Simulation summary

[DFT-PBEsol] orthorhombic Li2MgI4 (space group #65): V/N = 29.5 Å3/atom
[mBJ] orthorhombic Tl2PdF3I (space group #38) (remark: doubtful): average electron effective mass = 1.39 m_e
[DFT-r2SCAN] tetragonal RaCr2Bi2 (space group #139), pressurized to 2 GPa: unit cell dimension a = 4.813 angstrom, length of lattice vector c = 12.49 angstrom, volumetric mass density = 8.586 g/cm³, ⟨dNN⟩ = 3.006 angstrom, shortest Ra nearest-neighbour distance = 3.792 angstrom, largest Ra–ligand distance in the first coordination shell = 3.942 angstrom
[DFT-PBEsol] monoclinic Ti2NbSiGe5 (space group #5), pressurized to 4 GPa: DOS within ~0.2 eV of EF = 0.321 states/eV per atom